Calculated properties

formula & space group & functional & energy of formation [eV per atom] \\
\hline
HfGe$_{3}$O$_{8}$ & Cm, monoclinic & MACE-MPA-0+D3(BJ) (machine-learned potential) & -2.2 \\